First-principles data

r²SCAN+rVV10 predicts that an O vacancy near the interface of SiO2 on polar 4H-SiC surfaces (3.1 Å into the amorphous SiO2 from interface 1, the Si face, (0001), of 4H-SiC against SiO2, total charge 0, reaction: Si-Si + NH3 → Si-NH2 + H-Si) (remark: one path at one site in one model; the bonds that change differ from those named; an end point may not be fully relaxed; the products have a lower arrangement; not checked against measurements) has a final-state energy relative to the isolated neutral site and gas-phase NH3 of -0.51 eV. hybrid DFT (HSE06) predicts that a regular arsenic-arsenic bond near the interface of Al2O3 with the arsenic-terminated (001) face of In0.5Ga0.5As (1.2 Å into the In0.5Ga0.5As from interface 1, the upper As-terminated (001) face of In0.5Ga0.5As against Al2O3, total charge 0, reaction: among the atoms of As-As + NH3, a step that breaks As-Al, O-Al and N-H and forms As-H) (remark: one path at one site in one model; the products have a lower arrangement; not checked against measurements) has a final-state energy relative to the isolated neutral site and gas-phase NH3 of 0.22 eV.